* B2 ScAu(1 1 1) slab: DFT (r2SCAN) E_vac − EF 3.24 eV
* AlB2-type ZrB2(11-22) slab: r2SCAN+rVV10 E_vac − EF 3.81 eV [observed: ZrB2 (P6/mmm): work function = 3.6 eV (thermionic emission)]